Computed values

RbKPo (I-4m2, No. 119) was studied in DFT-LDA, where its mixing enthalpy with respect to Fm-3m K2Po and Fm-3m Rb2Po equals 6.942 meV per atom.